Relaxed structures from a DFT study of interstitial Cu at the Al core of the 30° Shockley partial in AlAs (F-43m)

They can include metastable forms and reference structures, such as a clean host or a free molecule. Learned potentials proposed many of the starting structures, and made any amorphous part.

The defect in the dipole's cell (Al288As288Cu, charge -1), relaxed in r2SCAN:
577
Lattice="21.4726 -19.6914 0.9582 20.3661 19.6914 -0.876 0 0 16.0645" pbc="T T T"
As 12.51 9.409 -0.377
Al 14.846 10.219 -0.256
Al 28.772 10.258 -0.308
As 17.216 6.138 -0.207
As 24.187 6.136 -0.171
Al 19.538 6.951 -0.172
Al 26.496 6.959 -0.223
As 19.515 9.41 -0.186
As 26.468 9.411 -0.229
Al 21.836 10.229 -0.178
As 14.873 12.687 -0.232
Al 17.208 13.501 -0.155
Al 24.16 13.514 -0.17
As 21.949 2.858 -0.091
Al 24.253 3.682 -0.111
As 21.841 12.688 -0.143
As 17.268 15.963 -0.067
As 24.192 15.97 -0.092
Al 15.184 0.397 0.024
Al 22.078 0.402 0.03
Al 19.605 16.801 -0.04
As 12.923 -0.441 0.06
Al 26.902 -2.87 0.237
Al 12.978 -2.896 0.258
As 29.332 -6.967 0.388
As 31.676 -3.639 0.397
Al 10.742 -6.25 0.466
Al 31.661 -6.124 0.484
As 10.736 -3.842 0.473
As 8.405 -6.999 0.603
Al 6.139 -2.872 0.735
Al 34.027 -2.877 0.796
As 6.212 -0.409 0.916
Al 3.955 0.425 0.969
As 34.106 -0.401 1.106
As 41.247 -0.427 1.072
Al 38.967 0.416 1.127
As 4.235 2.88 1.213
Al 6.607 3.662 1.293
As 6.653 6.134 1.38
Al 34.535 3.768 1.466
As 34.583 6.207 1.508
Al 9.001 6.919 1.548
As 32.228 3.026 1.638
Al 11.344 10.248 1.611
As 11.43 2.806 1.657
As 13.704 6.128 1.705
Al 29.95 7.02 1.66
As 29.939 9.458 1.679
Al 13.749 3.66 1.777
Al 27.713 3.692 1.845
As 20.709 6.134 1.844
As 27.661 6.148 1.778
Al 16.032 6.945 1.787
Al 23.023 6.953 1.838
As 16.02 9.41 1.764
As 22.994 9.408 1.826
Al 18.349 10.225 1.82
Al 25.309 10.228 1.788
As 25.303 12.679 1.823
As 18.461 2.861 1.887
As 25.417 2.86 1.904
Al 20.773 3.677 1.905
As 18.365 12.687 1.854
Al 20.691 13.509 1.874
Al 23.065 16.807 1.939
As 9.535 -0.6 2.029
As 23.255 -0.423 2.047
As 30.044 -0.448 1.966
Al 11.716 0.368 2.032
Al 18.613 0.406 2.038
Al 25.552 0.405 2.026
As 20.739 15.969 1.959
As 16.323 -0.417 2.065
As 18.754 -16.814 2.204
Al 21.075 -15.984 2.171
As 21.141 -13.524 2.247
Al 21.137 -6.149 2.25
As 21.08 -3.692 2.179
Al 16.43 -2.872 2.194
Al 23.393 -2.878 2.188
Al 16.529 -12.681 2.303
Al 23.468 -12.708 2.259
As 16.531 -10.231 2.328
As 23.488 -10.247 2.284
Al 18.845 -9.417 2.283
Al 25.817 -9.439 2.331
As 18.823 -6.963 2.264
As 25.806 -6.977 2.301
Al 14.181 -6.156 2.334
As 14.137 -3.704 2.273
As 28.088 -3.701 2.284
Al 30.407 -2.854 2.331
Al 32.148 0.687 2.332
Al 28.133 -6.162 2.374
As 30.493 -10.287 2.468
Al 11.897 -9.447 2.453
As 11.888 -7.012 2.475
As 32.836 -6.96 2.521
Al 9.563 -2.964 2.46
Al 7.247 -6.188 2.629
Al 35.177 -6.167 2.719
As 7.254 -3.751 2.702
As 35.227 -3.695 2.801
Al 37.582 -2.889 2.898
Al 7.518 0.383 2.909
As 2.82 -0.419 2.97
Al 0.54 0.419 3.026
As 37.749 -0.424 3.082
Al 35.464 0.429 3.189
As 7.803 2.828 3.303
As 35.65 2.882 3.435
Al 33.429 7.01 3.539
Al 10.181 3.579 3.601
As 10.178 6.073 3.585
As 12.512 9.41 3.641
Al 31.13 3.838 3.684
As 31.1 6.265 3.665
Al 12.506 6.928 3.69
Al 28.779 10.257 3.705
As 14.954 2.853 3.821
As 28.883 2.859 3.839
As 17.215 6.134 3.81
As 24.191 6.137 3.844
Al 19.537 6.949 3.846
Al 26.499 6.966 3.791
As 19.516 9.409 3.83
As 26.472 9.418 3.786
Al 14.844 10.23 3.759
Al 21.837 10.229 3.838
As 14.865 12.701 3.782
Al 24.166 13.515 3.846
As 21.947 2.858 3.924
Al 17.274 3.673 3.878
Al 24.25 3.681 3.904
As 21.846 12.688 3.872
Al 17.201 13.511 3.861
As 17.251 15.976 3.949
As 24.206 15.973 3.924
Al 22.086 0.402 4.042
Al 28.971 0.383 4.009
Al 19.589 16.805 3.976
As 12.837 -0.435 4.103
As 19.792 -0.418 4.052
As 26.678 -0.427 4.068
Al 15.128 0.398 4.051
As 22.216 -16.811 4.171
Al 17.603 -15.986 4.223
Al 24.555 -15.988 4.185
As 17.604 -3.693 4.204
As 24.571 -3.701 4.218
Al 19.906 -2.873 4.177
As 17.665 -13.525 4.296
As 24.625 -13.524 4.268
Al 19.985 -12.704 4.262
Al 26.965 -12.722 4.336
As 20 -10.244 4.289
Al 15.373 -9.417 4.347
Al 22.322 -9.429 4.288
As 15.351 -6.968 4.333
As 22.305 -6.969 4.267
Al 24.627 -6.16 4.295
Al 17.658 -6.147 4.272
Al 12.962 -2.887 4.277
Al 26.888 -2.876 4.259
As 26.993 -10.251 4.351
As 13.067 -10.245 4.439
As 29.34 -6.958 4.403
As 31.696 -3.601 4.395
Al 29.329 -9.439 4.453
Al 10.717 -6.179 4.484
Al 31.668 -6.096 4.494
As 10.682 -3.736 4.49
As 8.404 -6.993 4.618
Al 6.163 -2.884 4.748
Al 34.071 -2.863 4.817
As 6.309 -0.422 4.899
Al 32.258 0.672 4.921
Al 4.024 0.416 4.969
As 41.185 -0.42 5.085
Al 38.89 0.415 5.142
As 34.398 -0.445 5.22
As 4.249 2.876 5.225
Al 6.614 3.665 5.3
As 6.657 6.137 5.391
Al 34.557 3.77 5.477
As 34.593 6.21 5.525
Al 9.004 6.92 5.563
Al 11.343 10.254 5.624
As 11.411 2.801 5.676
As 32.272 3.005 5.659
As 13.699 6.121 5.723
Al 29.945 7.03 5.691
As 29.937 9.467 5.702
Al 13.74 3.65 5.797
Al 27.707 3.694 5.83
As 27.658 6.151 5.791
Al 16.028 6.943 5.802
As 16.019 9.409 5.776
As 22.995 9.406 5.843
Al 18.347 10.226 5.833
Al 25.31 10.226 5.806
As 25.302 12.676 5.842
As 18.467 2.861 5.905
As 25.411 2.86 5.917
Al 20.778 3.676 5.924
As 20.711 6.134 5.861
Al 23.026 6.951 5.854
As 18.364 12.688 5.864
Al 20.691 13.512 5.886
Al 23.066 16.811 5.948
As 30.27 -0.369 5.997
Al 18.626 0.406 6.045
As 20.739 15.972 5.966
As 16.337 -0.419 6.058
As 23.234 -0.426 6.074
Al 11.642 0.367 6.1
Al 25.522 0.404 6.055
As 18.733 -16.816 6.217
Al 21.061 -15.986 6.185
As 21.076 -3.693 6.199
Al 16.432 -2.874 6.204
Al 23.388 -2.88 6.207
As 21.136 -13.525 6.262
Al 16.534 -12.679 6.319
Al 23.464 -12.705 6.275
As 16.533 -10.228 6.347
As 23.49 -10.242 6.299
Al 18.846 -9.416 6.301
Al 25.821 -9.432 6.347
As 18.822 -6.962 6.283
As 25.817 -6.966 6.316
Al 14.183 -6.158 6.345
Al 21.136 -6.149 6.268
As 14.139 -3.707 6.278
As 28.118 -3.675 6.293
Al 30.441 -2.806 6.332
Al 28.146 -6.143 6.386
As 30.494 -10.286 6.483
Al 11.897 -9.447 6.456
As 11.889 -7.012 6.46
As 32.833 -6.953 6.533
Al 7.246 -6.192 6.649
Al 9.558 -2.973 6.563
Al 35.174 -6.165 6.747
As 7.247 -3.755 6.733
As 35.22 -3.698 6.843
Al 37.575 -2.882 6.928
As 9.584 -0.592 6.899
As 2.828 -0.414 6.951
Al 0.542 0.419 7.012
Al 7.418 0.402 6.973
As 37.754 -0.422 7.158
Al 35.469 0.445 7.263
As 7.783 2.841 7.322
As 35.66 2.897 7.462
Al 10.172 3.576 7.624
As 10.173 6.071 7.603
Al 33.429 7.009 7.552
Al 31.11 3.777 7.667
As 31.111 6.22 7.671
Al 12.503 6.929 7.706
As 12.51 9.411 7.655
Al 28.772 10.258 7.724
As 14.962 2.852 7.836
As 28.852 2.886 7.844
As 17.216 6.139 7.824
Al 26.499 6.956 7.81
As 19.515 9.412 7.844
As 26.47 9.409 7.805
Al 14.846 10.222 7.774
As 14.873 12.69 7.797
Al 29.016 0.44 7.944
As 21.954 2.857 7.946
Al 17.276 3.679 7.891
Al 24.259 3.679 7.925
As 24.19 6.135 7.864
Al 19.538 6.952 7.86
Al 21.836 10.231 7.853
As 21.841 12.689 7.887
Al 17.207 13.505 7.875
Al 24.16 13.515 7.861
As 24.19 15.971 7.938
As 17.267 15.967 7.961
Al 19.603 16.803 7.991
As 12.923 -0.441 8.092
As 19.785 -0.415 8.079
As 26.728 -0.416 8.054
Al 15.184 0.398 8.057
Al 22.087 0.402 8.075
As 22.214 -16.811 8.179
Al 17.606 -15.98 8.246
Al 24.556 -15.989 8.194
As 17.598 -3.69 8.223
As 24.583 -3.694 8.231
Al 19.903 -2.871 8.196
As 17.67 -13.52 8.314
As 24.625 -13.525 8.279
Al 19.988 -12.7 8.279
As 20.005 -10.241 8.305
Al 22.325 -9.425 8.305
As 22.311 -6.965 8.282
Al 24.633 -6.154 8.308
Al 17.654 -6.144 8.29
Al 12.978 -2.896 8.291
Al 26.903 -2.868 8.264
Al 26.967 -12.726 8.351
As 26.993 -10.254 8.366
Al 15.368 -9.417 8.364
As 15.345 -6.966 8.351
As 29.338 -6.958 8.418
As 31.686 -3.606 8.411
As 13.058 -10.239 8.456
Al 29.328 -9.439 8.468
Al 10.742 -6.25 8.498
Al 31.666 -6.097 8.509
As 10.736 -3.841 8.505
As 8.406 -6.999 8.635
Al 6.138 -2.871 8.765
Al 34.041 -2.838 8.845
As 6.208 -0.409 8.945
Al 3.951 0.425 8.996
As 41.244 -0.424 9.1
As 34.219 -0.384 9.224
Al 38.96 0.415 9.152
As 4.233 2.881 9.244
Al 6.606 3.662 9.324
As 6.653 6.135 9.412
Al 34.549 3.763 9.498
As 34.589 6.205 9.542
Al 9.001 6.921 9.579
Al 11.343 10.253 9.64
As 11.429 2.806 9.688
As 32.236 3.04 9.667
As 13.704 6.128 9.736
Al 29.953 7.024 9.691
As 29.94 9.462 9.712
Al 13.748 3.66 9.808
As 27.666 6.147 9.813
Al 16.032 6.945 9.818
As 16.021 9.41 9.794
Al 25.309 10.229 9.82
As 18.462 2.862 9.92
As 25.429 2.859 9.942
Al 20.774 3.679 9.937
Al 27.724 3.69 9.873
As 20.709 6.136 9.876
Al 23.023 6.954 9.869
As 22.994 9.409 9.858
Al 18.348 10.226 9.85
As 18.364 12.688 9.884
As 25.302 12.68 9.854
Al 20.691 13.511 9.905
As 30.085 -0.439 9.985
As 20.739 15.97 9.989
Al 23.065 16.808 9.97
As 9.532 -0.599 10.055
As 16.323 -0.416 10.098
As 23.285 -0.418 10.091
Al 11.713 0.368 10.063
Al 18.613 0.407 10.071
Al 25.594 0.405 10.073
As 18.75 -16.815 10.233
Al 21.071 -15.984 10.201
As 21.086 -3.688 10.213
Al 16.431 -2.871 10.227
Al 23.401 -2.874 10.222
Al 32.219 0.672 10.222
As 21.141 -13.524 10.278
Al 16.532 -12.68 10.335
Al 23.468 -12.707 10.29
As 23.49 -10.245 10.316
Al 18.848 -9.415 10.316
As 18.826 -6.96 10.297
As 25.811 -6.972 10.332
Al 21.141 -6.145 10.282
As 14.137 -3.703 10.306
As 28.097 -3.695 10.312
Al 30.418 -2.85 10.35
As 16.534 -10.229 10.361
Al 25.819 -9.436 10.362
Al 14.182 -6.155 10.367
Al 28.138 -6.157 10.402
As 30.493 -10.285 10.499
Al 11.899 -9.445 10.486
As 11.889 -7.011 10.508
As 32.836 -6.953 10.548
Al 9.562 -2.963 10.491
Al 7.247 -6.187 10.66
As 7.253 -3.75 10.734
Al 35.181 -6.172 10.753
As 35.238 -3.705 10.833
Al 37.593 -2.892 10.936
Al 7.516 0.383 10.939
As 2.821 -0.419 11
As 37.803 -0.433 11.143
Al 0.542 0.419 11.055
Al 35.52 0.399 11.206
As 7.802 2.828 11.334
As 35.662 2.866 11.469
Al 10.18 3.579 11.632
As 10.177 6.072 11.616
Al 33.44 7.015 11.569
Al 31.146 3.858 11.71
As 31.108 6.279 11.697
Al 12.505 6.928 11.721
As 12.511 9.41 11.67
Al 28.779 10.258 11.737
As 17.214 6.135 11.841
Al 26.499 6.967 11.821
As 26.472 9.419 11.818
Al 14.845 10.223 11.791
As 14.868 12.692 11.814
As 14.953 2.853 11.853
As 28.904 2.877 11.881
Al 17.273 3.674 11.909
Al 24.252 3.683 11.935
As 24.191 6.139 11.876
Al 19.536 6.95 11.877
As 19.515 9.41 11.861
Al 21.837 10.23 11.87
As 21.845 12.689 11.904
Al 17.204 13.504 11.894
Al 24.165 13.516 11.878
Al 29.071 0.417 12.049
As 21.949 2.859 11.955
As 17.259 15.967 11.985
As 24.205 15.974 11.955
Al 19.596 16.802 12.01
As 12.834 -0.435 12.135
As 19.796 -0.416 12.083
As 26.762 -0.412 12.124
Al 15.125 0.398 12.082
Al 22.092 0.404 12.072
As 22.215 -16.81 12.201
Al 24.555 -15.987 12.216
As 17.606 -3.691 12.236
Al 19.909 -2.871 12.209
Al 17.607 -15.986 12.257
As 17.67 -13.525 12.328
As 24.625 -13.523 12.299
Al 19.988 -12.702 12.294
As 20.004 -10.241 12.321
Al 22.325 -9.424 12.32
As 22.312 -6.964 12.299
Al 24.635 -6.152 12.326
Al 17.66 -6.144 12.305
As 24.587 -3.691 12.252
Al 12.961 -2.887 12.309
Al 26.909 -2.869 12.292
Al 26.966 -12.721 12.368
As 26.994 -10.249 12.383
Al 15.377 -9.414 12.379
As 15.354 -6.965 12.365
As 29.341 -6.956 12.434
As 31.697 -3.6 12.427
As 13.071 -10.241 12.472
Al 29.33 -9.439 12.485
Al 10.716 -6.177 12.516
Al 31.67 -6.099 12.524
As 10.681 -3.734 12.522
As 8.403 -6.992 12.65
Al 6.163 -2.884 12.78
Al 34.075 -2.89 12.845
Al 32.317 0.742 12.793
As 6.311 -0.422 12.931
Al 4.025 0.416 13
As 41.212 -0.423 13.126
Al 38.926 0.416 13.184
As 34.436 -0.464 13.272
As 4.248 2.876 13.256
Al 6.614 3.664 13.332
As 6.657 6.136 13.423
Al 34.583 3.773 13.505
As 34.6 6.212 13.558
Al 9.004 6.918 13.595
As 11.41 2.8 13.708
As 32.291 3.023 13.695
Al 29.946 7.032 13.724
As 29.937 9.468 13.735
Al 11.343 10.249 13.655
Al 13.739 3.65 13.829
As 13.698 6.121 13.755
As 27.658 6.154 13.823
Al 16.028 6.942 13.835
As 16.019 9.407 13.81
Al 25.309 10.227 13.837
As 18.465 2.862 13.935
As 25.412 2.862 13.948
Al 27.705 3.7 13.866
As 20.71 6.135 13.892
Al 23.024 6.953 13.884
As 22.994 9.408 13.874
Al 18.348 10.223 13.866
As 18.366 12.685 13.899
As 25.301 12.678 13.873
Al 20.692 13.509 13.92
Al 20.776 3.678 13.953
As 20.743 15.969 14.001
Al 23.068 16.81 13.982
As 16.334 -0.419 14.087
As 23.244 -0.423 14.099
As 30.385 -0.37 14.14
Al 11.64 0.367 14.133
Al 18.622 0.407 14.072
Al 25.534 0.407 14.08
Al 21.067 -15.984 14.219
As 21.08 -3.691 14.231
Al 16.431 -2.874 14.235
Al 23.393 -2.877 14.237
As 18.741 -16.814 14.252
As 21.139 -13.523 14.295
Al 23.467 -12.703 14.307
As 23.492 -10.24 14.332
Al 18.849 -9.414 14.333
As 18.825 -6.96 14.315
As 25.821 -6.962 14.349
Al 21.139 -6.147 14.3
As 14.139 -3.707 14.31
As 28.128 -3.669 14.331
Al 16.541 -12.675 14.351
As 16.536 -10.225 14.379
Al 25.823 -9.43 14.38
Al 14.183 -6.157 14.376
Al 28.151 -6.142 14.42
Al 30.463 -2.838 14.389
As 30.493 -10.288 14.515
Al 11.898 -9.445 14.487
As 11.888 -7.011 14.491
As 32.833 -6.958 14.565
Al 9.558 -2.972 14.596
Al 7.246 -6.192 14.681
Al 35.177 -6.18 14.778
As 7.246 -3.755 14.766
As 35.227 -3.713 14.87
As 9.584 -0.591 14.938
Al 37.583 -2.895 14.962
As 2.837 -0.415 14.988
Al 7.418 0.402 15.006
Al 0.555 0.419 15.052
As 37.783 -0.434 15.195
Cu 32.667 0.011 15.17
Al 35.517 0.451 15.295
As 7.782 2.841 15.354
As 35.667 2.899 15.503
As 10.173 6.07 15.635
Al 33.427 7.009 15.582
Al 10.172 3.575 15.656
Al 31.104 3.772 15.709
As 31.11 6.216 15.702
Al 12.503 6.927 15.738
As 14.961 2.852 15.868
As 28.845 2.887 15.878
Al 17.275 3.678 15.923
Al 28.995 0.444 16.014
As 19.779 -0.416 16.104
As 26.713 -0.419 16.084
As 22.218 -16.811 16.214
Al 24.559 -15.99 16.227
Al 19.901 -2.872 16.225
Al 17.616 -15.977 16.282
As 17.672 -13.518 16.347
As 24.625 -13.526 16.312
Al 19.99 -12.699 16.312
As 20.005 -10.24 16.337
Al 22.326 -9.425 16.337
As 22.311 -6.966 16.314
Al 24.633 -6.154 16.341
Al 17.653 -6.145 16.321
As 17.596 -3.691 16.253
As 24.582 -3.694 16.264
Al 26.967 -12.728 16.383
As 26.991 -10.257 16.398
Al 15.367 -9.417 16.395
As 15.344 -6.967 16.383
As 13.056 -10.239 16.486
Al 29.326 -9.446 16.5
